[DFT (r2SCAN)] low-density amorphous InGaZnO4 (5.53 g/cm³), 24 Ga atoms, pristine structure from quench run 1 (remark: not checked against measurements; a learned potential made the glass): initial-state Ga 1s core-level shift (CLS) from the mean binding energy of all Ga sites, averaged over the 20 with 4 O nearest neighbours = -0.02 eV, initial-state Ga 1s core-level shift (CLS) from the mean binding energy of all Ga sites, averaged over the 4 with 5 O nearest neighbours = 0.10 eV